NV defect in the −1 charge state in zinc-blende SiC with germanium in the side position and tin in the back position at a strain of (+2%, +0.8%, 0%)
functional: PBE spin-spin tensor
longitudinal zero-field splitting: 1448 MHz

RhPtGe (0 1 0) (space group Pnma, #62)
functional: r2SCAN
work function Φ: 4.94 eV

KLa2PTe2 (01-12) (space group P-3m1, #164)
functional: HSE06, with the vacuum from r2SCAN+rVV10
IP_HSE06: 4.73 eV
depth of the HSE06 conduction band minimum below the vacuum level: 3.59 eV

BiCdO2Br (1 0 0) (space group I4mm, #107), against: water
functional: band alignment (HSE06, as a correction to r2SCAN+rVV10)
HSE06 driving force for photocatalytic H₂ evolution at pH 7: 0.93 eV
band-edge overpotential for oxygen evolution χ(O₂) at pH 7 (HSE06): 0.53 eV
lesser of the available HER and OER overpotentials in neutral water at the HSE06 level: 0.53 eV